Simulation summary

formula  space group  case  method  remark  result
TiW3  P4/mmm, No. 123  -  HSE06 hybrid DFT  -  DOS within ~0.2 eV of E_F 0.672 states/eV per atom; average v_F 6.740 10⁵ m/s
InPd2Sr  P63/mmc, No. 194  -  WC  -  DOS within ~0.2 eV of E_F 0.485 states/eV per atom
AuAgIn  P4/nmm  -  DFT (PBEsol)  -  DOS within ~0.2 eV of E_F 0.334 states/eV per atom; Drude plasma energy ħω_p averaged over directions 7.915 eV; unscreened plasma energy in the basal plane 8.365 eV; ħω_p,c 6.925 eV; mean ρ_0 × λ over crystal directions 9.346 10⁻¹⁶ Ω m²; basal-plane ρλ 8.329 10⁻¹⁶ Ω m²
Ru2LaSiAs  I4mm, No. 107  (001) plane strained biaxially by -0.5%  HSE06 hybrid DFT  -  DOS within ~0.2 eV of E_F 0.336 states/eV per atom
NiAg3  Pmmm  -  DFT-LDA  -  DOS within ~0.2 eV of E_F 0.466 states/eV per atom; average v_F 5.306 10⁵ m/s
Al6TaV  P4/mmm, No. 123  -  PBEsol+SOC  doubtful: the average over energy may be far from the value at the Fermi level itself, and can even change the other way  DOS within ~0.2 eV of E_F 0.189 states/eV per atom
GaAs  P63/mmc, No. 194  -  WC  -  DOS within ~0.2 eV of E_F 0.428 states/eV per atom
B2 LaIn  -  -  DFT-LDA  -  DOS within ~0.2 eV of E_F 0.635 states/eV per atom; average v_F 3.153 10⁵ m/s